Computed values

Crystal; Case; Functional; Remark; net Bader charge of the lower NiSi layer normalised by area [e/nm²]; σ_Bader(TaN) [e/nm²]; net Bader charge per area σ_Bader of the upper NiSi [e/nm²]
MnP-type NiSi(010) / about 10 Å of melt-quenched TaN / MnP-type NiSi(010) junction; lowest-E of 3 small models, layers in order from the bottom up, parallel close-packed rows; r²SCAN; a learned potential made the glass; -3.6; 4.5; -0.9